[DFT-PBE] Pb3WO6 (P21): ρ_calc = 9.15 g/cm³, decomposition energy ΔE_d (compound minus competing phases) = 65 meV atom⁻¹, atomisation energy per atom = 5.15 eV atom⁻¹
[DFT-r2SCAN] NbVB₃ (Cmcm): ρ_calc = 6.39 g/cm³, decomposition energy ΔE_d (compound minus competing phases) = 9 meV atom⁻¹, atomisation energy per atom = 6.76 eV atom⁻¹, density of states at the Fermi level = 0.36 per eV per atom
[DFT-r2SCAN] Tl₃Al₂F₉ (P-3m1): ρ_calc = 6.64 g/cm³, decomposition energy ΔE_d (compound minus competing phases) = 83 meV atom⁻¹, atomisation energy per atom = 4.51 eV atom⁻¹
[r2SCAN+rVV10] Tl₄SnSe₃S (Cc): ρ_calc = 7.35 g/cm³, decomposition energy ΔE_d (compound minus competing phases) = 12 meV atom⁻¹, atomisation energy per atom = 3.15 eV atom⁻¹